DFT results

r²SCAN predicts that the (012) surface of Cd2Zn4(NH2)3F9 [P21] (remark: perhaps lowered by a distortion) has a surface energy per unit area of 0.42 J m⁻².

r²SCAN+rVV10 predicts that Li2ZnGaAlS5 [C2] has a density ρ of 2.86 g/cm3, a formation energy ΔEcp relative to the most competing phases of 15 meV per atom and a cohesive energy per atom of 3.95 eV atom⁻¹.

the study of doping limits (r²SCAN+rVV10, against HSE06's band edges) predicts that GeSi9 [C2221] has a p-type doping limit relative to the valence band maximum of -0.49 eV and a CBM energy minus n-type Fermi-level pinning energy of -0.92 eV.

r²SCAN+rVV10 gives the (01-15) surface of Mg4Zn2As2Te3 [R-3m] a surface energy per unit area of 0.65 J m⁻².

r²SCAN predicts that the (110) facet of orthorhombic Cu₂Ni₃Sc [Cmmm, no. 65] (treated as non-magnetic) has a surface energy per unit area of 1.82 J m⁻².

r²SCAN+rVV10 predicts that rhombohedral CaCdSe₂ [R3̄m, no. 166] has an average volume per atom of 24.2 Å^3/atom.

r²SCAN gives AgCuVO4 [Pnma] an incompressibility of 97 GPa.

r²SCAN0 predicts that triclinic AgBa₁₆Hf₃O₂₄ [P1̄, no. 2] has a theoretical bandgap energy of 2.58 eV.

r²SCAN+rVV10 predicts that monoclinic CdLiNaSe₄Si [Pc, no. 7] has an incompressibility of 35 GPa.

r²SCAN gives orthorhombic CoCu₂Fe₃ [Pmma, no. 51] an E_form of -0.02 eV atom⁻¹.

r²SCAN predicts that rhombohedral LaRu₃Ta₂ [R3m, no. 160] has a modulus of elasticity in shear of 43 GPa and a modulus of elasticity in tension of 115 GPa.

HSE predicts that NH4Cd2F5 [P21/m] has a theoretical smallest direct gap of 5.83 eV and a theoretical band gap with SOC of 5.75 eV.

r²SCAN+rVV10 gives In4SnBi2Te [Cm] a modulus of elasticity in shear of 17 GPa and a modulus of elasticity in tension of 45 GPa.

r²SCAN+D4 gives trigonal Hf₂Se₆Ta [P3̄1m, no. 162] a density ρ of 7.65 g/cm3, a formation energy ΔEcp relative to the most competing phases of 47 meV per atom and an electronic density of states at the Fermi level N(EF) of 0.39 per eV per atom.

HSE gives Zn3Be13O16 [I-43m] a theoretical bandgap energy of 6.77 eV.

HSE predicts that orthorhombic ClFGeS [Pna2₁, no. 33] has an average volume per atom of 33.1 Å^3/atom.